chlorine-terminated germanium (111) with one Ge-Cl bond per top-layer atom, etch step F(g) → F (on the site's own Ge), with none of the surface's bonds parted (the first reaction of F• near the Ge-Ge back bond of (*Ge)3GeCl), 1.25 nm² slab model / HSE06-D3(BJ)//r2SCAN+rVV10 (remark: a state is metallic, and so sensitive to the k-mesh; its electronic state is in doubt; its k-points omit Γ, so the gap may be too wide) / calculated gap of the thin slab with its surface states (with the products adsorbed): 0.00 eV
GaN(10-10) with each topmost Ga capped by one NH2 and each topmost N by one H, etch step *Ga + *NH2 + HCl(g) → *Ga-Cl + NH3(g) (HCl turning NH2 into NH3; once the site has reacted with 1 HCl), 0.99 nm² slab model / HSE06-D3(BJ)//r2SCAN+rVV10 (remark: includes the relief of any strain from the step before; other bonds change too) / calculated gap of the thin slab with its surface states (after the step, with any gaseous product gone): 3.02 eV / highest occupied level of the slab (after the step, with any gaseous product gone, relative to vacuum): -7.00 eV / lowest unoccupied level of the slab (after the step, with any gaseous product gone, relative to vacuum): -3.98 eV
OH-terminated α-cristobalite SiO2(101) with 4.9 OH nm⁻² as single silanols, reaction O-SnCl3* + NH3 → O-SnCl2(NH2)* + HCl (co-reactant's ligand exchange; following O-H* + SnCl4 → O-SnCl3* + HCl; the grafted Sn is bonded to one O of the surface), lateral cell size 1.63 nm² / HSE06-D3(BJ)//r2SCAN+rVV10 / calculated gap of the thin slab with its surface states (before the step): 5.32 eV / highest occupied level of the slab (before the step, relative to vacuum): -8.92 eV / lowest unoccupied level of the slab (before the step, relative to vacuum): -3.60 eV / calculated gap of the thin slab with its surface states (at the transition state): 5.76 eV / calculated gap of the thin slab with its surface states (after the step, with any gaseous product gone): 5.67 eV / highest occupied level of the slab (after the step, with any gaseous product gone, relative to vacuum): -8.57 eV
α-Al2O3(1-102) fluorinated to 8.2 terminal F and 8.2 bridging F per nm², etch step *AlF + *O + HF(g) + HF(g) → *AlF-F + *O-H + HF(g), where F is shared with Al (HF splitting its H-F bond over AlF and O, with a second HF as the proton's relay), at a site with one Al that starts bonded to O at 1.83, O at 1.85, O at 1.88, O at 1.94, O at 2.00 and F at 1.93 Å, 1.22 nm² cell / HSE06-D3(BJ)//r2SCAN+rVV10 (remark: the saddle covers only a later part of the step; the surface is metastable, as it has a lower form) / calculated gap of the thin slab with its surface states (at the transition state): 6.82 eV